Calculated properties

AgZn2GaS2Se2 (No. 8)
functional: HSE06 hybrid DFT
V/N: 22.5 Å^3/atom

Ca5MgTeS5 (Cm)
functional: r2SCAN meta-GGA
V/N: 23.8 Å^3/atom

SrIrRh2Ga4 (R-3m)
functional: PET-MAD-S 1.6 (machine-learned potential)
V/N: 17.7 Å^3/atom

intermetallic Mo3WRu10Cu2 (No. 44)
functional: r2SCAN meta-GGA
V/N: 13.8 Å^3/atom

MgPbSSe (No. 187)
functional: r2SCAN meta-GGA
V/N: 23.5 Å^3/atom

intermetallic Ni2InSn3 (No. 224)
functional: SevenNet-l3i5 (machine-learned potential)
V/N: 20.5 Å^3/atom

silver gold indium antimonide (AgAu5In4Sb4) (No. 2)
functional: SevenNet-l3i5 (machine-learned potential)
V/N: 24.9 Å^3/atom

intermetallic Ta2Mn3Ni (No. 166)
functional: r2SCAN meta-GGA
V/N: 12.8 Å^3/atom